When Hf(Al)-Zr(Al) in alpha-Al2O3 (R-3c, #167) (charge -1, spin 1/2, about C1 symmetry, nucleus: O with 2 Al at 1.74 to 1.84 Å, 1 Hf at 2.07 Å and 1 Zr at 2.14 Å, 2.14 Å from the atom with the most spin) is calculated with r2SCAN on HSE06 geometries (remark: in a test radical the isotropic part was over 25% off the all-electron value), the ¹⁷O isotropic hyperfine coupling constant is -3.11 MHz and the anisotropic ¹⁷O hyperfine coupling constant b (A∥ = a + 2b) is -3.79 MHz.

When In(Hf)-N(O) in monoclinic HfO2 (charge -1, spin 1/2, on the O site with 3 Hf at a mean 2.08 Å, about C1 symmetry, nucleus: O with 4 Hf at 2.14 to 2.26 Å, 2.99 Å from the atom with the most spin) is calculated with PBEsol on HSE06 geometries (remark: this charge is never the stable one), the ¹⁷O isotropic hyperfine coupling constant is -3.85 MHz, the anisotropic ¹⁷O hyperfine coupling constant b (A∥ = a + 2b) is -2.62 MHz and the spin density integrated over the atom's Voronoi cell is 0.017 electrons.

We ran PBEsol on HSE06 geometries on F(O)-N(O) in monoclinic ZrO2 (charge +1, spin 1/2, on the O site with 3 Zr at a mean 2.09 Å and the O site with 3 Zr at a mean 2.09 Å, about C1 symmetry, nucleus: O with 3 Zr at 2.05 to 2.19 Å, 2.8 Å from the atom with the most spin) (remark: this charge is never the stable one) and found that its ¹⁷O isotropic hyperfine coupling constant is -8.21 MHz, its anisotropic ¹⁷O hyperfine coupling constant b (A∥ = a + 2b) is -6.86 MHz, its oxygen-17 quadrupole coupling constant (QCC) is -0.73 MHz and its spin density integrated over the atom's Voronoi cell is 0.044 electrons.